{"formula": "C₆H₆CuN₅", "sg": "No. 59", "case": "electron carriers", "xc": "r²SCAN with spin–orbit coupling", "Seebeck coefficient α for a doping density of 1e+18/cm³ at 300 K [uV/K]": -655, "Seebeck coefficient α for a doping density of 1e+19/cm³ at 300 K [uV/K]": -457, "Seebeck coefficient α for a doping density of 1e+20/cm³ at 300 K [uV/K]": -262, "Seebeck coefficient α for a doping density of 1e+21/cm³ at 300 K [uV/K]": -97}